crystal; space group; case; theory; remark; result; experiment
Ba2 Bi1 Nb1 O6; Amm2, No. 38; -; PBEsol; doubtful; directionally averaged hole effective mass (harmonic mean) 0.350 m_e; -
O6 Si2 Ti1; C2, No. 5; (001) in-plane biaxial strain of -1%; PBE; -; "directionally averaged hole effective mass (harmonic mean) 2.632 m_e; elastic strain energy 0.795 meV per atom; average in-plane stress (σ_xx + σ_yy)/2 (tensile > 0) -0.633 GPa"; -
Al4P3As; R3m; -; PBE; -; directionally averaged hole effective mass (harmonic mean) 0.338 m_e; -
ordered Mg0.5Cd0.5S; R3m, No. 160; (0001) in-plane biaxial strain of -1%; PBEsol; -; "directionally averaged hole effective mass (harmonic mean) 0.450 m_e; elastic strain energy 1.657 meV per atom; average in-plane stress (σ_xx + σ_yy)/2 (tensile > 0) -1.022 GPa"; -
Mg1 O8 W2 Zn1; P2, No. 3; -; PBE; -; directionally averaged hole effective mass (harmonic mean) 2.414 m_e; -
InGaSe2; P63mc; -; PBE+D3(BJ); -; "directionally averaged hole effective mass (harmonic mean) 0.134 m_e; isotropic shear modulus μ (Hill approximation) 18.53 GPa; Young's modulus (Voigt–Reuss–Hill average) 46.78 GPa; elastic stiffness constant C11 75.91 GPa; elastic stiffness constant C12 21.72 GPa"; -
Mg4SnSiO8; P3m1; +1.5% uniaxial strain along [0001], other dimensions held; revTPSS; -; "directionally averaged hole effective mass (harmonic mean) 3.331 m_e; elastic strain energy 2.011 meV per atom; uniaxial stress (+ tensile, − compressive) 4.380 GPa"; -
kappa-aluminium oxide; -; (001) in-plane biaxial strain of -2%; PBEsol; -; "directionally averaged hole effective mass (harmonic mean) 2.399 m_e; elastic strain energy 9.907 meV per atom; average in-plane stress (σ_xx + σ_yy)/2 (tensile > 0) -8.925 GPa"; -
ordered In0.5Ga0.5S; -; 2D sheet, in-plane ε_xx = ε_yy = +2%; LDA; doubtful; directionally averaged hole effective mass (harmonic mean) 3.455 m_e; -
Ga1 In1 O6 Zn3; R3m, No. 160; (0001) in-plane biaxial strain of +3.6%; mBJ; doubtful: the differences between the cells may be largely numerical noise or rounding; directionally averaged hole effective mass (harmonic mean) 1.691 m_e; -
ordered WS1.75Se0.25; P3m1, No. 156; +1.8% [1-100]/[0001] shear strain; PBE+D3(BJ); -; "directionally averaged hole effective mass (harmonic mean) 0.813 m_e; elastic strain energy 0.388 meV per atom; shear stress 0.398 GPa"; -
Al3 O8 Sc1 Zn2; R-3m, No. 166; -; mBJ; -; directionally averaged hole effective mass (harmonic mean) 1.284 m_e; -
Bi2 Cs1 F8 Rb1; P2/m, No. 10; (010) in-plane biaxial strain of -0.5%; PBEsol; doubtful; directionally averaged hole effective mass (harmonic mean) 2.000 m_e; -
Al3 As2 Sb1; I-4m2, No. 119; -; r2SCAN+D3(BJ); -; directionally averaged hole effective mass (harmonic mean) 0.242 m_e; -
In1 O6 Sc1 Zn3; R3m, No. 160; -; PBE; -; directionally averaged hole effective mass (harmonic mean) 1.476 m_e; -
antimony(III) selenide (Sb2Se3); Pnma, No. 62; (100) in-plane biaxial strain of +1%; LDA; -; "directionally averaged hole effective mass (harmonic mean) 0.384 m_e; elastic strain energy 1.315 meV per atom; average in-plane stress (σ_xx + σ_yy)/2 (tensile > 0) 0.794 GPa"; -
14H-SiC; P3m1; +0.75% biaxial strain in the (10-10) plane; PBE+D3; -; directionally averaged hole effective mass (harmonic mean) 0.690 m_e; unstrained SiC (6H, P63mc): hole mass 1 m_e (single overall value)
Ga1 O3 Y1; C2/m, No. 12; -; PBE; -; directionally averaged hole effective mass (harmonic mean) 2.487 m_e; -
Al3 Cd1 Ga1 O8 Zn1; R3m, No. 160; +1.5% biaxial strain parallel to (0001), zero out-of-plane strain; r²SCAN; -; directionally averaged hole effective mass (harmonic mean) 1.662 m_e; -
Hf1 Mg4 O8 Zr1; C2/m, No. 12; -; r2SCAN+rVV10; doubtful; directionally averaged hole effective mass (harmonic mean) 1.806 m_e; -
Li2 Mg1 O8 P2 Pb1; P-3, No. 147; -0.8% uniaxial strain parallel to [11-20]; PBE; doubtful; directionally averaged hole effective mass (harmonic mean) 4.308 m_e; -
rubidium cadmium tribromide (RbCdBr3); Pm-3m, No. 221; -; PBEsol; doubtful; directionally averaged hole effective mass (harmonic mean) 0.464 m_e; -
Sr2GaTaO6; Fm-3m; -; RPBE; doubtful; directionally averaged hole effective mass (harmonic mean) 1.228 m_e; -
F4 In1 Na1; R-3m, No. 166; -; LDA; doubtful; directionally averaged hole effective mass (harmonic mean) 3.799 m_e; -